formula; symmetry; theory; density [g/cm³]
BiCuSnSe3; No. 11; r2SCAN+rVV10; 6.90
La2Pd3AuSn4; No. 115; r2SCAN meta-GGA; 9.14
SrPdCuSbAs; P4/nmm; r2SCAN meta-GGA; 7.08
TiAuIn; No. 194; r2SCAN meta-GGA; 10.6